{"formula": "ordered Os4Al0.5Ga0.5", "sg": "P4/m, No. 83", "case": "periodic 1/1 multilayer", "xc": "PET-MAD-S 1.6 (machine-learned potential)", "G_Hill [GPa]": 159.3, "Young's modulus (Voigt–Reuss–Hill average) [GPa]": 409.9, "Poisson's ratio (Voigt–Reuss–Hill average)": 0.287, "polycrystalline longitudinal sound velocity [km/s]": 5.274, "shear sound speed (polycrystalline) [km/s]": 2.883, "θ_D from the mean sound velocity [K]": 396.9}
{"formula": "Cu6InSn", "sg": "P4/nmm, No. 129", "case": "periodic 2/2 multilayer", "xc": "LDA", "average DOS within approximately ±0.4 eV of the Fermi level [states/eV per atom]": 0.260}
{"formula": "Mg2TiNb2In", "sg": "Amm2, No. 38", "case": "periodic 1/1 multilayer", "xc": "PET-OMat-S (machine-learned potential)", "formation energy per atom [eV per atom]": 0.19}
{"formula": "delafossite AgAlO2", "sg": "R-3m, No. 166", "xc": "r2SCAN", "formation energy per atom [eV per atom]": -2.23}
{"formula": "V3Al", "sg": "Pm-3n, No. 223", "xc": "r2SCAN", "average DOS within approximately ±0.4 eV of the Fermi level [states/eV per atom]": 1.424}
{"formula": "Ag2CuNiIn4", "sg": "P-6m2", "case": "2 + 2 superlattice", "xc": "SOGGA", "average volume per atom [Å³ per atom]": 17.9}
{"formula": "ordered Hf0.5Zr0.5B2", "sg": "P6/mmm, No. 191", "case": "periodic 1/1 multilayer", "xc": "LDA", "elastic tensor component C33 [GPa]": 499.6, "elastic tensor component C44 [GPa]": 284.6, "Poisson's ratio (Voigt–Reuss–Hill average)": 0.136, "polycrystalline longitudinal sound velocity [km/s]": 8.340, "shear sound speed (polycrystalline) [km/s]": 5.414, "θ_D from the mean sound velocity [K]": 828.8}
{"formula": "MnCuCo4Sn2", "sg": "P4/mmm, No. 123", "case": "periodic 2/2 multilayer", "xc": "BLYP", "magnetization M [μB/atom]": 0.68}